| crystal | space group | method | calculated energy band gap [eV] |
|---|---|---|---|
| RbScF4 | Cmc21 | hybrid DFT (HSE06) | 8.70 |
| Li2GdSiN3 | C2/m | hybrid DFT (HSE06) | 3.34 |